First-principles data

| Compound | Symmetry | System | Functional | Remark | Result |
|---|---|---|---|---|---|
| HfTe6TiZr | P3m1 | - | HSE06+D3(BJ) | - | N(E) within ~0.4 eV of E_F 0.216 states/eV per atom |
| Al3Cu4 | R-3 | neutral Cu-on-Al antisite, 28-atom supercell | rev-vdW-DF2 | - | N(E) within ~0.4 eV of E_F 0.190 states/eV per atom |
| cupric oxide (CuO) | P4_2/mmc | - | WC | - | N(E) within ~0.4 eV of E_F 0.574 states/eV per atom |
| La3AlN | R-3m | As substituting for N, 1 in 7 | DFT-HSE06 | - | N(E) within ~0.4 eV of E_F 0.397 states/eV per atom |
| AgCu7 | Cmmm | neutral Cu monovacancy (site 3 of 3), 32-atom supercell | BLYP | - | N(E) within ~0.4 eV of E_F 0.284 states/eV per atom |
| Al8Cu2Ni3Rh3 | P4/mmm | neutral Ni-on-Cu antisite, 32-atom supercell | DFT-PBEsol | - | N(E) within ~0.4 eV of E_F 0.403 states/eV per atom |
| P6Pd5PtSr4 | Immm | neutral Sr interstitial, 32-atom supercell | HISS | - | N(E) within ~0.4 eV of E_F 0.220 states/eV per atom |
| Cl2CuFK | I4/mcm | Se substitutional on Cl, sublattice concentration 1/12 | DFT-r2SCAN | - | N(E) within ~0.4 eV of E_F 0.369 states/eV per atom |
| CoFe8Ni | P3m1 | Al substitutional on Fe (site 5 of 8), with 4.17% aluminum | DFT-PBEsol | doubtful | N(E) within ~0.4 eV of E_F 1.273 states/eV per atom; DOS spin polarization near E_F 0.39 %; net spin magnetisation per cell 9.966 μ_B; largest on-site spin moment 1.427 μ_B |
| AuPt2Te3 | P-3m1 | Se substitutional on Te, sublattice concentration 1/18 | DFT-PBEsol | - | N(E) within ~0.4 eV of E_F 0.395 states/eV per atom |
| AsCu3S4 | P-43m | P substitutional on As, sublattice concentration 1/4 | DFT-PBEsol | - | N(E) within ~0.4 eV of E_F 0.390 states/eV per atom |
| HfSc3Zn2Al6 | R3m | - | MS0 | - | N(E) within ~0.4 eV of E_F 0.589 states/eV per atom |
| Au2CaGa2Zn2 | R-3m | Ag substitutional on Au, with 25% silver | mBEEF | - | N(E) within ~0.4 eV of E_F 0.351 states/eV per atom |
| Hf2TiN2 | C2/m | O substituting for N (next to 5 Hf and 1 Ti), 1 in 12 | DFT-r2SCAN | - | N(E) within ~0.4 eV of E_F 0.412 states/eV per atom |
| palladium(II) selenide (PdSe) | P4_2/m | Hf substitutional on Pd (site 1 of 3), sublattice concentration 1/16 | AM05 | - | N(E) within ~0.4 eV of E_F 0.244 states/eV per atom |
| AlC2RuZr4 | P-6m2 | N substitutional on C, sublattice concentration 1/8 | DFT-r2SCAN | - | N(E) within ~0.4 eV of E_F 0.509 states/eV per atom |
| Ge3Ta4V | C2/c | - | DFT-r2SCAN | - | N(E) within ~0.4 eV of E_F 0.511 states/eV per atom |
| GeSb3Se6 | P1 | - | vdW-DF2 | - | N(E) within ~0.4 eV of E_F 0.479 states/eV per atom |
| Nb2Ti3 | I4/mmm | - | DFT-HSE06 | - | N(E) within ~0.4 eV of E_F 1.204 states/eV per atom |
| CaCuIn | P31m | neutral Cu-on-In antisite, 27-atom cell | DFT-PBEsol | - | N(E) within ~0.4 eV of E_F 0.554 states/eV per atom |
| NiPd3 | I4/mmm | Fe substitutional on Ni, sublattice concentration 1/8 | DFT-PBEsol | - | N(E) within ~0.4 eV of E_F 1.438 states/eV per atom; DOS spin polarization near E_F -38.31 %; net spin magnetisation per cell 15.39 μ_B; largest on-site spin moment 3.273 μ_B |
| molybdenum diphosphide (MoP2) | Cmc2_1 | As substitutional on P (5-fold site), with 12.5% arsenic | DFT (LDA) | - | N(E) within ~0.4 eV of E_F 0.193 states/eV per atom |
| As2Zr3 | Pnma | - | DFT (LDA) | - | N(E) within ~0.4 eV of E_F 0.551 states/eV per atom |
| AlPt2 | Pnma | Sn substitutional on Al, sublattice concentration 1/8 | DFT-r2SCAN | - | N(E) within ~0.4 eV of E_F 0.335 states/eV per atom |
| AgCu6In | P-6m2 | Fe substitutional on Cu (site 1 of 2), sublattice concentration 1/18 | DFT-r2SCAN | - | N(E) within ~0.4 eV of E_F 0.305 states/eV per atom; DOS spin polarization near E_F -17.85 %; net spin magnetisation per cell 3.176 μ_B; largest on-site spin moment 3.061 μ_B |
| Ca3MgSr | Pm-3m | - | SCAN+rVV10 | - | N(E) within ~0.4 eV of E_F 1.015 states/eV per atom |
| As3Fe3TaTi2 | Amm2 | - | MGGAC | - | N(E) within ~0.4 eV of E_F 0.674 states/eV per atom |
| CoNi3Pt4Si8 | Pm | neutral Co-on-Pt antisite (site 4 of 4), 32-atom supercell | vdW-DF2 | - | N(E) within ~0.4 eV of E_F 0.278 states/eV per atom |
| Mo2V2S3Se5 | Pm | Ta substituting for V (site 2 of 2), 1 in 4 | rVV10 | - | N(E) within ~0.4 eV of E_F 0.578 states/eV per atom |
| BaInPt4 | F-43m | Sr substitutional on Ba, sublattice concentration 1/4 | PBEsol+SOC | - | N(E) within ~0.4 eV of E_F 0.450 states/eV per atom |
| AlGe2Ni2Si | P1 | - | DFT-HSE06 | - | N(E) within ~0.4 eV of E_F 0.180 states/eV per atom; excess enthalpy over a mechanical mixture of C2221 Ni2AlGe3 and C2221 Ni2AlSi3 10.11 meV/atom |
| TaW3S5Se3 | P3m1 | neutral W vacancy (site 1 of 3), 36-atom cell | HSE06+D3(BJ) | - | N(E) within ~0.4 eV of E_F 0.238 states/eV per atom |